Simulation summary

Crystal; Symmetry; Case; Theory; Strain-induced change in total energy [meV atom⁻¹]; Average in-plane stress (σ_xx + σ_yy)/2 (tensile > 0) [GPa]
Be₃ZnSeTe₃; Pm; -1% (100) biaxial strain; r²SCAN; 2.000; -1.438
CsK₂TlCl₄; P2/m; +1.6% (001) biaxial strain; GGA-PBEsol; 1.092; 0.326